According to r²SCAN, sodium zirconate (C2/c) (lattice fixed to that of Na2TiO3) has an average nearest-neighbor distance ⟨d_NN⟩ of 2.032 Å and an average Zr-site bond length (5 nearest neighbors) of 2.024 Å.
At the vdW-DF-C09 level, TiIn (Pmma) (lattice fixed to that of TiAl) shows a near-Fermi-level density of states (DOS, window half-width ≈ 0.2 eV) of 0.949 states/eV per atom and a Fermi velocity averaged over the Fermi surface of 2.344 10⁵ m/s.